formula & space group & system & functional & result \\
\hline
CsSnI$_2$Br perovskite & P4/mmm, no. 123 & +0.75% uniaxial deformation along [100] & PBEsol & c 5.747 angstrom; calculated density 4.398 g/cc; ⟨d$_{NN}$⟩ 3.233 angstrom; shortest bond length from Br to its first coordination sphere 2.874 angstrom; largest Br–ligand distance in the first coordination shell 2.874 angstrom; ⟨ε$_⊥$⟩ -0.074 % \\
Ga$_2$CS & P3m1, no. 156 & +2.4% (10$\bar{1}$0) biaxial strain & PBEsol & c 6.282 angstrom; calculated density 4.518 g/cc; out-of-plane strain normal to (10$\bar{1}$0) -1.077 % \\